Calculated properties

crystal  case  method  remark  vertical emission energy if radiative (hole capture at charge +2) [eV]  vertical photoionization energy (hole release from charge +3) [eV]
hexagonal lanthanum oxide  C incorporated on the O sublattice (C_O), N↑ − N↓ equivalent to 1 μB at q = +3 and 2 μB at q = +2, higher-lying local minimum at q = +3  DD-r2SCAN  one charge is never the lowest (negative U); the host also self-traps holes; such values missed their lab check  1.08  3.56